## Ni3Be8B (R3m)
r2SCAN results
shear modulus of elasticity: 160 GPa
modulus of elasticity: 368 GPa

## trigonal Li<sub>2</sub>V<sub>5</sub>F<sub>12</sub> (P-3)
r2SCAN+rVV10 results
volumetric mass density: 3.73 g cm⁻³
energy above the convex hull of competing phases: 76 meV atom⁻¹
cohesive energy: 5.04 eV/atom